Simulation summary

According to harmonic transition-state theory on rev-vdW-DF2, the reaction CH3N(CH)CH2* → CH3N(CH)CH* + H* on Ir(111) (remark: this method missed its lab check on barriers) has a log10 of the forward rate coefficient in s⁻¹ at 200 °C of 9.1, a log10 of the forward rate coefficient in s⁻¹ at 300 °C of 9.9, a log10 of the forward rate coefficient in s⁻¹ at 400 °C of 10.6 and a common logarithm of the rate constant of the back reaction in s⁻¹ per site, at 300 °C and unit coverages of 6.8.
At the harmonic transition-state theory on rev-vdW-DF2 level, *COH → *CO + *H over Rh(211) (remark: this method missed its lab check on barriers) shows a log10 of the forward rate coefficient in s⁻¹ at 200 °C of 10.9, a log10 of the forward rate coefficient in s⁻¹ at 300 °C of 11.1, a log10 of the forward rate coefficient in s⁻¹ at 400 °C of 11.3 and a common logarithm of the rate constant of the back reaction in s⁻¹ per site, at 300 °C and unit coverages of 2.2.
At the harmonic transition-state theory on optB88-vdW//rev-vdW-DF2 level, the reaction Ru(tmm)(CO)3* → Ru(CO)3* + tmm* on Ru/Si-terminated CsCl-type RuSi(110) (tmm: trimethylenemethane) (remark: the same calculation in rev-vdW-DF2 missed its lab check on barriers; the saddle is mainly another motion than the bond's breaking) shows a log10 of the forward rate coefficient in s⁻¹ at 200 °C of -2.8, a log10 of the forward rate coefficient in s⁻¹ at 300 °C of -0.3, a log10 of the forward rate coefficient in s⁻¹ at 400 °C of 1.5, a common logarithm of the rate constant of the back reaction in s⁻¹ per site, at 300 °C and unit coverages of -16.1 and a log₁₀ of the surface reaction probability per collision from the gas phase at 300 °C of -12.3.
At the harmonic transition-state theory on RPBE//rev-vdW-DF2 level, the reaction Al(C2H5)(Cp)* → Al(C2H5)* + (Cp)* on Al-terminated γ-TiAl(110) (remark: no saddle was found on the path) shows a log10 of the forward rate coefficient in s⁻¹ at 200 °C of 13.0, a log10 of the forward rate coefficient in s⁻¹ at 300 °C of 13.1, a log10 of the forward rate coefficient in s⁻¹ at 400 °C of 13.1 and a common logarithm of the rate constant of the back reaction in s⁻¹ per site, at 300 °C and unit coverages of 8.3.
According to harmonic transition-state theory on rev-vdW-DF2, SiH$_2$F$_2$* ⟶ SiHF$_2$* + H* at the Si-terminated (011) facet of RhSi (MnP structure type, lattice constants b < a < c) (remark: this method missed its lab check on barriers; the barrier may be too low, as DFT didn't follow the whole path) has a log10 of the forward rate coefficient in s⁻¹ at 200 °C of 13.0, a log10 of the forward rate coefficient in s⁻¹ at 300 °C of 13.0, a log10 of the forward rate coefficient in s⁻¹ at 400 °C of 13.0, a common logarithm of the rate constant of the back reaction in s⁻¹ per site, at 300 °C and unit coverages of 5.5 and a log₁₀ of the surface reaction probability per collision from the gas phase at 300 °C of 0.0.
At the harmonic transition-state theory on RPBE//rev-vdW-DF2 level, *CH$_3$C(C)C(C)CH$_2$ → *CH$_3$C(C)C(C)CH + *H over Ru(10$\bar{1}$1) shows a log10 of the forward rate coefficient in s⁻¹ at 200 °C of 6.3, a log10 of the forward rate coefficient in s⁻¹ at 300 °C of 7.5, a log10 of the forward rate coefficient in s⁻¹ at 400 °C of 8.4 and a common logarithm of the rate constant of the back reaction in s⁻¹ per site, at 300 °C and unit coverages of 7.2.
At the harmonic transition-state theory on optB88-vdW//rev-vdW-DF2 level, the reaction AlH2(EtCp)* → AlH2* + (EtCp)* on Al-terminated RuAl(100) (remark: the same calculation in rev-vdW-DF2 missed its lab check on barriers) shows a log10 of the forward rate coefficient in s⁻¹ at 200 °C of 5.2, a log10 of the forward rate coefficient in s⁻¹ at 300 °C of 6.5, a log10 of the forward rate coefficient in s⁻¹ at 400 °C of 7.4, a common logarithm of the rate constant of the back reaction in s⁻¹ per site, at 300 °C and unit coverages of 7.4 and a log₁₀ of the surface reaction probability per collision from the gas phase at 300 °C of 0.0.
At the harmonic transition-state theory on optB88-vdW//rev-vdW-DF2 level, the conversion of SiI* to I* + Si* on a PtSi(011) slab with Si termination (bulk axes b < a < c) (remark: the same calculation in rev-vdW-DF2 missed its lab check on barriers) shows a log10 of the forward rate coefficient in s⁻¹ at 200 °C of 11.6, a log10 of the forward rate coefficient in s⁻¹ at 300 °C of 11.8, a log10 of the forward rate coefficient in s⁻¹ at 400 °C of 11.9 and a common logarithm of the rate constant of the back reaction in s⁻¹ per site, at 300 °C and unit coverages of 9.6.
According to harmonic transition-state theory on optB88-vdW//rev-vdW-DF2, the reaction Mo(N(CH3)2)4* → Mo(CH3NCH2)(N(CH3)2)3* + H* on Mo/N-terminated β-Mo2N(001) (remark: the same calculation in rev-vdW-DF2 missed its lab check on barriers) has a log10 of the forward rate coefficient in s⁻¹ at 200 °C of 6.8, a log10 of the forward rate coefficient in s⁻¹ at 300 °C of 7.8, a log10 of the forward rate coefficient in s⁻¹ at 400 °C of 8.5, a common logarithm of the rate constant of the back reaction in s⁻¹ per site, at 300 °C and unit coverages of 2.3 and a log₁₀ of the surface reaction probability per collision from the gas phase at 300 °C of 0.0.
According to harmonic transition-state theory on optB88-vdW//rev-vdW-DF2, CH$_3$CCHCCH$_2$* dissociation to CH$_2$CCHCCH$_2$* + H* on the RhAl(110) surface exposing both Al and Rh (remark: the same calculation in rev-vdW-DF2 missed its lab check on barriers) has a log10 of the forward rate coefficient in s⁻¹ at 200 °C of 8.8, a log10 of the forward rate coefficient in s⁻¹ at 300 °C of 9.5, a log10 of the forward rate coefficient in s⁻¹ at 400 °C of 10.0 and a common logarithm of the rate constant of the back reaction in s⁻¹ per site, at 300 °C and unit coverages of 8.2.
According to harmonic transition-state theory on r2SCAN+rVV10//rev-vdW-DF2, the reaction Ti(N(CH3)2)3(NH2)(Cp)* → Ti(N(CH3)2)2(NH2)(Cp)* + N(CH3)2* on N/Ti-terminated TiN(100) (remark: the same calculation in rev-vdW-DF2 missed its lab check on barriers) has a log10 of the forward rate coefficient in s⁻¹ at 200 °C of 8.9, a log10 of the forward rate coefficient in s⁻¹ at 300 °C of 10.1, a log10 of the forward rate coefficient in s⁻¹ at 400 °C of 10.9 and a common logarithm of the rate constant of the back reaction in s⁻¹ per site, at 300 °C and unit coverages of -3.7.
At the harmonic transition-state theory on rev-vdW-DF2 level, CHNH$_2$(a) → CNH$_2$(a) + H(a) on the Si-terminated (10$\bar{1}$2) face of NbSi$_2$ (remark: this method missed its lab check on barriers; the surface itself rearranges) shows a log10 of the forward rate coefficient in s⁻¹ at 200 °C of 6.6, a log10 of the forward rate coefficient in s⁻¹ at 300 °C of 7.8, a log10 of the forward rate coefficient in s⁻¹ at 400 °C of 8.6 and a common logarithm of the rate constant of the back reaction in s⁻¹ per site, at 300 °C and unit coverages of 6.3.